DFT results

With HSE, we obtain for ZnCdHgAsI3 (Pm) (remark: doubtful: it includes the strain energy of another functional's geometry) a ΔE_mix vs. Pm Cd2HgAsI3 and Pm Zn2HgAsI3 of -0.971 meV per atom.